Calculations on ST12 germanium (+1% (001) biaxial strain) with HSE yield a calculated minimum vertical band gap of 0.929 eV and a harmonic average of the effective mass of holes over crystal directions of 0.289 m_0. Experiment gives unstrained Ge (Fd-3m) a hole mass of 0.28 m_e (298 K).